DFT results

Calculations on ThFeH6 (R-3m) with r²SCAN shifted to the HSE06 gap yield an energy at which direct absorption first reaches 1 per micrometre of 3.58 eV, a calculated absorption onset energy minus bandgap of 0.19 eV, an energy at which direct absorption first reaches 10 per micrometre of 3.68 eV, a linear absorption coefficient (direct transitions, 589 nm) of 0.00 per μm and a maximum theoretical PV efficiency for a 0.5-micrometer-thick absorber (direct absorption only) of 0.9 %.

With r²SCAN shifted to the HSE06 gap, we obtain for orthorhombic CaY$_2$O$_4$ (No. 62) an energy at which direct absorption first reaches 1 per micrometre of 5.89 eV, a calculated absorption onset energy minus bandgap of 0.58 eV, an energy at which direct absorption first reaches 10 per micrometre of 6.27 eV, a linear absorption coefficient (direct transitions, 589 nm) of 0.00 per μm and a maximum theoretical PV efficiency for a 0.5-micrometer-thick absorber (direct absorption only) of 0.0 %.

With r²SCAN+rVV10 shifted to the HSE06 gap, we obtain for monoclinic C$_5$H$_8$N$_4$O$_4$ (No. 9) an energy at which direct absorption first reaches 1 per micrometre of 5.36 eV, a calculated absorption onset energy minus bandgap of 0.44 eV, an energy at which direct absorption first reaches 10 per micrometre of 5.81 eV, a linear absorption coefficient (direct transitions, 589 nm) of 0.00 per μm and a maximum theoretical PV efficiency for a 0.5-micrometer-thick absorber (direct absorption only) of 0.0 %.

With r²SCAN shifted to the HSE06 gap, we obtain for monoclinic Na$_3$DyEr$_2$S$_6$ (No. 12) (remark: 4f levels left out) an energy at which direct absorption first reaches 1 per micrometre of 4.09 eV, a calculated absorption onset energy minus bandgap of 0.86 eV, an energy at which direct absorption first reaches 10 per micrometre of 4.15 eV, a linear absorption coefficient (direct transitions, 589 nm) of 0.00 per μm and a maximum theoretical PV efficiency for a 0.5-micrometer-thick absorber (direct absorption only) of 0.0 %.

With r²SCAN shifted to the HSE06 gap, we obtain for monoclinic CaAl$_2$Si$_3$O$_{10}$·2H$_2$O (No. 9) an energy at which direct absorption first reaches 1 per micrometre of 7.66 eV, a calculated absorption onset energy minus bandgap of 0.88 eV, an energy at which direct absorption first reaches 10 per micrometre of 8.46 eV, a linear absorption coefficient (direct transitions, 589 nm) of 0.00 per μm and a maximum theoretical PV efficiency for a 0.5-micrometer-thick absorber (direct absorption only) of 0.0 %.

Calculations on monoclinic La$_2$ScAlO$_6$ (No. 14) with r²SCAN shifted to the HSE06 gap yield an energy at which direct absorption first reaches 1 per micrometre of 6.05 eV, a calculated absorption onset energy minus bandgap of 0.14 eV, an energy at which direct absorption first reaches 10 per micrometre of 6.22 eV, a linear absorption coefficient (direct transitions, 589 nm) of 0.00 per μm and a maximum theoretical PV efficiency for a 0.5-micrometer-thick absorber (direct absorption only) of 0.0 %.

With r²SCAN+rVV10 shifted to the HSE06 gap, we obtain for rhombohedral K$_3$CdIn$_3$Br$_8$ (No. 166) an energy at which direct absorption first reaches 1 per micrometre of 3.63 eV, a calculated absorption onset energy minus bandgap of 0.10 eV, an energy at which direct absorption first reaches 10 per micrometre of 4.03 eV, a linear absorption coefficient (direct transitions, 589 nm) of 0.00 per μm and a maximum theoretical PV efficiency for a 0.5-micrometer-thick absorber (direct absorption only) of 0.7 %.

With r²SCAN+rVV10 shifted to the HSE06 gap, we obtain for orthorhombic scandium oxybromide (No. 59) an energy at which direct absorption first reaches 1 per micrometre of 5.11 eV, a calculated absorption onset energy minus bandgap of 0.30 eV, an energy at which direct absorption first reaches 10 per micrometre of 5.30 eV, a linear absorption coefficient (direct transitions, 589 nm) of 0.00 per μm and a maximum theoretical PV efficiency for a 0.5-micrometer-thick absorber (direct absorption only) of 0.0 %.

With r²SCAN+rVV10 shifted to the HSE06 gap, we obtain for monoclinic Na$_2$YAcSe$_4$ (No. 10) an energy at which direct absorption first reaches 1 per micrometre of 3.34 eV, a calculated absorption onset energy minus bandgap of 0.50 eV, an energy at which direct absorption first reaches 10 per micrometre of 3.55 eV, a linear absorption coefficient (direct transitions, 589 nm) of 0.00 per μm and a maximum theoretical PV efficiency for a 0.5-micrometer-thick absorber (direct absorption only) of 1.9 %.

Calculations on monoclinic niobium pentafluoride (No. 12) with r²SCAN+rVV10 shifted to the HSE06 gap yield an energy at which direct absorption first reaches 1 per micrometre of 7.34 eV, a calculated absorption onset energy minus bandgap of 0.36 eV, an energy at which direct absorption first reaches 10 per micrometre of 7.66 eV, a linear absorption coefficient (direct transitions, 589 nm) of 0.00 per μm and a maximum theoretical PV efficiency for a 0.5-micrometer-thick absorber (direct absorption only) of 0.0 %.

With r²SCAN+rVV10 shifted to the HSE06 gap, we obtain for orthorhombic C$_5$H$_4$O$_3$N$_2$ (No. 36) an energy at which direct absorption first reaches 1 per micrometre of 4.82 eV, a calculated absorption onset energy minus bandgap of 0.73 eV, an energy at which direct absorption first reaches 10 per micrometre of 5.14 eV, a linear absorption coefficient (direct transitions, 589 nm) of 0.00 per μm and a maximum theoretical PV efficiency for a 0.5-micrometer-thick absorber (direct absorption only) of 0.0 %.

With r²SCAN shifted to the HSE06 gap, we obtain for monoclinic Na$_3$ScRh$_2$O$_6$ (No. 12) an energy at which direct absorption first reaches 1 per micrometre of 3.60 eV, a calculated absorption onset energy minus bandgap of 0.10 eV, an energy at which direct absorption first reaches 10 per micrometre of 4.11 eV, a linear absorption coefficient (direct transitions, 589 nm) of 0.00 per μm and a maximum theoretical PV efficiency for a 0.5-micrometer-thick absorber (direct absorption only) of 0.9 %.